1. SiI3N(C(CH3)(NCH(CH3)2))(CH(CH3)2) adsorbed on Ni/Si-terminated NiSi(010) (axes b < a < c): r²SCAN+rVV10//rev-vdW-DF2 (remark: the same calculation in rev-vdW-DF2 missed its lab check on binding energies; the surface itself rearranges; a lower, chelated state may have been missed) harmonic free energy of adsorption at 10 Pa (200 °C) 0.45 eV, harmonic free energy of adsorption at 10 Pa (300 °C) 0.75 eV, harmonic free energy of adsorption at 10 Pa (400 °C) 1.05 eV